Calculated properties

orthorhombic Fe-Co compound FeCo5 (space group Cmmm, #65) was studied in PBEsol+DMFT, where its largest lasting moment of a d shell in the paramagnet equals 2.025 μB and its largest instantaneous moment of a d shell equals 2.495 μB.